Calculated properties

tetragonal Hf$_{5}$MnRu$_{4}$(111) (P4/mmm) was studied in DFT-r2SCAN, where its surface energy σ equals 2.49 J/m².

monoclinic Cu$_{8}$Mg$_{4}$Ge$_{4}$PTe$_{15}$(20-1) (Cm) was studied in DFT-r2SCAN, where its surface energy σ equals 0.40 J/m².

Within r²SCAN+rVV10, monoclinic LuIn$_{7}$Se$_{20}$(010) (Cm) is found to have a surface energy σ of 0.54 J/m².

Within DFT-r2SCAN, tetragonal Ni$_{2}$TiO$_{4}$(001) (P4$_{1}$22) (remark: may be polar) is found to have a surface energy σ of 1.15 J/m².